DFT results

- freestanding (100)-oriented rutile GeO2 (P42/mnm) film 6 cation layers thick, 2×2 surface unit cell, area 51 Å², HF adsorbed on both sides, 3 on each: r2SCAN+rVV10 (remark: not checked against measurements) surface stress along the cell's 5.75 Å edge (positive if tensile) 0.68 N/m, surface stress perpendicular to the cell's 5.75 Å edge (positive if tensile) -0.99 N/m, magnitude of the shear surface stress along the cell's 5.75 Å edge 0.20 N/m